Simulation summary

r²SCAN+rVV10 gives TcTe7S4O27F (P1, #1) a V/N of 14.4 Å^3/atom.